Within PET-OMat-S (machine-learned potential), Pd6Cu2Ge (space group C2/m) is found to have a bulk modulus K of 149 GPa.

Within MACE-MPA-0+D3(BJ) (machine-learned potential), Zr4N4BrClI2 (space group Fmm2) is found to have a bulk modulus K of 46 GPa.

ScRh2Pt (space group P4/mmm) was studied in GGA-PBEsol, where its bulk modulus K equals 219 GPa.

Ru4IrCo5 (space group P3m1) was studied in MACE-MPA-0 (machine-learned potential), where its bulk modulus K equals 264 GPa.

Within PET-OMAD-S (machine-learned potential), Sn3Si2 (space group R3m) is found to have a bulk modulus K of 53 GPa.

Within PET-OMAD-S (machine-learned potential), Ca2PdPtIn (space group C2) is found to have a bulk modulus K of 69 GPa.

Within PET-OMAD-S (machine-learned potential), Sr3Pd3GaSn2 (space group Amm2) is found to have a bulk modulus K of 63 GPa.

In3TiSn2O6 (space group C2/m) was studied in GGA-PBEsol, where its bulk modulus K equals 114 GPa.

Within PET-MAD-S 1.6 (machine-learned potential), Li2BaSiTe4 (space group I-42m) is found to have a bulk modulus K of 28 GPa.

Within PET-MAD-S 1.6 (machine-learned potential), CuI2Br (space group P21/m) is found to have a bulk modulus K of 18 GPa.

Within HSE06, Be6NiO8 (space group Fm-3m) is found to have a bulk modulus K of 230 GPa.

BaSr2Ag3O6 (space group C2/m) was studied in HSE06, where its bulk modulus K equals 97 GPa.

Ta2Mo4RuIr (space group Pmmm) was studied in HSE06, where its bulk modulus K equals 288 GPa.

Within MACE-MPA-0 (machine-learned potential), Nb2Mo (space group I4/mmm) is found to have a bulk modulus K of 209 GPa.

Within MACE-MPA-0 (machine-learned potential), Sc4TaN5 (space group Immm) is found to have a bulk modulus K of 234 GPa.

V3Se (space group Pm-3n) was studied in r²SCAN, where its bulk modulus K equals 192 GPa.

MnVB6 (space group Cm) was studied in MACE-MPA-0 (machine-learned potential), where its bulk modulus K equals 258 GPa.

Within PET-OMAD-S+D3(BJ) (machine-learned potential), BaSrH2Br4 (space group Pm) is found to have a bulk modulus K of 24 GPa.

In4GaAs5 (space group R3m) was studied in GGA-PBEsol, where its bulk modulus K equals 57 GPa.

Within r²SCAN, Ca6SeTe4S (space group C2/m) is found to have a bulk modulus K of 44 GPa.

Within r²SCAN, Fe4SiGe3 (space group Im-3m) is found to have a bulk modulus K of 225 GPa.

Zr4CoNi (space group Cmme) was studied in EAM (force field), where its bulk modulus K equals 126 GPa.

Sr2Zr2Sb2OF2 (space group I4/mmm) was studied in GGA-PBEsol, where its bulk modulus K equals 69 GPa.

BaCuSn (space group C2/m) was studied in SevenNet-0 (machine-learned potential) (remark: doubtful: it relaxed to a cell whose proportions differ from the given one's by over 8%), where its bulk modulus K equals 31 GPa.

Within GGA-PBEsol, Ta5Mo2 (space group C2/m) is found to have a bulk modulus K of 226 GPa.

Ag16SiGe (space group C2/m) was studied in GFN1-xTB (tight binding), where its bulk modulus K equals 113 GPa.

Na4Cd4AsP3 (space group P-43m) was studied in GGA-PBEsol, where its bulk modulus K equals 49 GPa.

TaV3Cu2 (space group Amm2) was studied in PET-OMAD-S (machine-learned potential), where its bulk modulus K equals 170 GPa.

Within GGA-PBEsol, MgHg2Se3 (space group Cm) is found to have a bulk modulus K of 49 GPa.

Within GGA-PBEsol, Hf5Ru4In (space group P4/mmm) is found to have a bulk modulus K of 155 GPa.

Within EAM (force field), ZrTi7Au2Ag2 (space group I4mm) (remark: doubtful: it relaxed to a cell whose proportions differ from the given one's by over 8%) is found to have a bulk modulus K of 105 GPa.

Co8Pt3 (space group C2/m) was studied in PET-OMat-S (machine-learned potential), where its bulk modulus K equals 107 GPa.